A nanosheet of TiTe₂ was studied in DFT-LDA, where its mean nearest-neighbour distance equals 2.718 Å, its thickness d from the bottommost to the topmost atom equals 3.481 Å, its a equals 3.617 Å and its avg. NN distance at the Te site (3 neighbors) equals 2.718 Å.
orthorhombic MoNiCuAl (space group Pmmm) (under biaxial strain of -1% in the (001) plane) was studied in GGA-PBEsol, where its volume equals 12.7 Å^3/atom.
Within GGA-PBE, hexagonal TiCoSi (space group P6̄2m) (under biaxial strain of +0.5% in the (0001) plane) (remark: without LO-TO splitting) is found to have a top zone-centre optical mode of 432 cm^-1.
trigonal Sr₃Nb₂TiO₉ (space group P3̄m1) was studied in MACE-MPA-0 (machine-learned potential), where its ΔHf equals -3.05 eV/atom.
Within mBJ, CsGaS₂-mC16 (uniaxially strained by -1% along [010]) is found to have a calculated lowest direct bandgap of 4.488 eV.
tetragonal ordered Hf₀.₅Zr₀.₅O₂ (space group P4̄m2) (uniaxially strained by -1.5% along [001]) was studied in GW (G0W0 from PBE), where its calculated lowest direct bandgap equals 5.796 eV.
rhombohedral TiWVC₂ (space group R3m) was studied in LAK, where its electronic density of states near the Fermi level (within about 0.2 eV) equals 0.389 states/eV per atom.
KLi3H8N4 (space group I-4) was studied in GGA-PBEsol, where its D_calc equals 1.243 g/cm3, its mean nearest-neighbour distance equals 1.336 Å, its a equals 5.008 Å, its c equals 13.21 Å and its avg. NN distance at the K site (14 neighbors) equals 2.954 Å.
Within vdW-DF-cx, W3HfS8 (space group P-6m2) (-3% biaxial strain in the (0001) plane) is found to have an electronic density of states near the Fermi level (within about 0.4 eV) of 0.129 states/eV per atom.
Within PW91, a nanosheet of BP is found to have an electron affinity of 4.25 eV.
tetragonal LiSr₄Mg (space group I422) was studied in MACE-MPA-0 (machine-learned potential), where its ΔHf equals -0.01 eV/atom.
Within DFT-LDA, hexagonal WReS₂Te₂ (space group P6̄m2) is found to have a ΔHf of -0.37 eV/atom.
TiNb3Al2C2 (space group P-3m1) was studied in GGA-PBE, where its electronic density of states near the Fermi level (within about 0.4 eV) equals 0.377 states/eV per atom.
Within HSE06@PBE, rhombohedral BaHgF₄ (space group R3̄m) is found to have a calculated lowest direct bandgap of 4.463 eV.
Within GGA-PBEsol, orthorhombic SnSi₂O₆ (space group C222) (remark: doubtful) is found to have a lattice parameter b of 9.554 Å.
Within optB86b-vdW, cubic Cs₂MoNaF₆ (space group Fm3̄m) (under biaxial strain of -1.2% in the (111) plane) is found to have a magnetic moment of 0.30 μB/atom.